Computed values

formula & symmetry & system & method & result \\
\hline
Ga$_{27}$As$_{26}$N & P1 & point defect $\mathrm{V_{N}}$ & r²SCAN with HSE06 band edges & ZPL (e⁻ capture at q = 0) 0.66 eV; Franck–Condon shift for electron capture at charge 0 0.31 eV; average phonon energy ⟨ħω⟩ for electron trapping at a defect of charge 0 17 meV; Huang–Rhys factor S (lower bound, electron capture, q = 0) 18.5; classical barrier for nonradiative electron capture in the 0 charge state 0.10 eV; photoluminescence peak energy for radiative recombination of a conduction-band electron with the defect in charge state 0 0.35 eV \\
rock-salt lutetium monoselenide & Fm$\bar{3}$m & (111) slab, terminated by a half layer of Se, with Lu beneath & DFT-r2SCAN & work function Φ 4.4 eV \\
Hf3O3N2 & Cm & interstitial Hf & r²SCAN with HSE06 band edges & (4+/3+) defect level above the top of the valence band 2.69 eV; (4+/3+) defect level below the bottom of the conduction band 1.86 eV; (3+/2+) defect level above the top of the valence band 2.88 eV; (3+/2+) defect level below the bottom of the conduction band 1.67 eV; (2+/+) defect level above the top of the valence band 3.10 eV; (2+/+) defect level below the bottom of the conduction band 1.45 eV \\
RuTaSb & F$\bar{4}$3m & (110) slab, RuTaSb-terminated, with RuTaSb beneath, from the bulk band edges & DFT-r2SCAN & ionization energy 4.5 eV \\